crystal; space group; case; theory; lattice thermal conductivity κL in the a direction [W m-1 K-1]; phonon thermal conductivity along b [W m-1 K-1]; c-axis lattice thermal conductivity [W m-1 K-1]
tetragonal Ga₄InCuTe₈; P-42m, no. 111; at 600 K; r²SCAN+rVV10; 2.3; 2.3; 1.6
durangite (NaAlAsO₄F); -; at 300 K; r²SCAN; 6.1; 6.1; 5.2
2H-WS₂; -; at 600 K; r²SCAN+rVV10; 94; 94; 1.9
rhombohedral BiCr₃B₄O₁₂; R32, no. 155; at 300 K; r²SCAN+U; 8.9; 8.9; 9.6